{"formula": "MoSi2-type Au2Al", "sg": "I4/mmm", "case": "under uniaxial strain of +1.6% in the [110] direction", "xc": "EAM (force field)", "total energy per atom referenced to zero strain [meV per atom]": 1.228, "uniaxial stress (tension positive) [GPa]": 1.452}
{"formula": "theta-aluminum(III) oxide", "case": "-2% (001) biaxial strain", "xc": "LDA", "total energy per atom referenced to zero strain [meV per atom]": 9.035, "avg. in-plane stress (+ = tension) [GPa]": -7.285}